Simulation summary

HSE06 + spin-orbit coupling gives hole transport in Bi₃SbS₆ (P2₁/m, No. 11) a S at carrier concentration 1e+18 cm⁻³ and T = 600 K of 699 μV/K, a S at carrier concentration 1e+19 cm⁻³ and T = 600 K of 501 μV/K, a S at carrier concentration 1e+20 cm⁻³ and T = 600 K of 306 μV/K and a S at carrier concentration 1e+21 cm⁻³ and T = 600 K of 128 μV/K.
HSE06 + spin-orbit coupling gives hole transport in C₁₂H₂₁N₂NaS (P-1, No. 2) (remark: The holes are so heavy that they may hop rather than move in bands, which the calculation assumes) a S at carrier concentration 1e+18 cm⁻³ and T = 600 K of 704 μV/K, a S at carrier concentration 1e+19 cm⁻³ and T = 600 K of 505 μV/K, a S at carrier concentration 1e+20 cm⁻³ and T = 600 K of 305 μV/K and a S at carrier concentration 1e+21 cm⁻³ and T = 600 K of 90 μV/K.
r2SCAN + spin-orbit coupling gives conduction-band electrons in Y₂SiO₄(CO₃) (P-1, No. 2) a S at carrier concentration 1e+18 cm⁻³ and T = 600 K of -790 μV/K, a S at carrier concentration 1e+19 cm⁻³ and T = 600 K of -591 μV/K, a S at carrier concentration 1e+20 cm⁻³ and T = 600 K of -393 μV/K and a S at carrier concentration 1e+21 cm⁻³ and T = 600 K of -192 μV/K.
HSE06 + spin-orbit coupling gives holes in Cu2Ga2Te3Se (C2) a S at carrier concentration 1e+18 cm⁻³ and T = 600 K of 546 μV/K, a S at carrier concentration 1e+19 cm⁻³ and T = 600 K of 350 μV/K, a S at carrier concentration 1e+20 cm⁻³ and T = 600 K of 172 μV/K and a S at carrier concentration 1e+21 cm⁻³ and T = 600 K of 66 μV/K.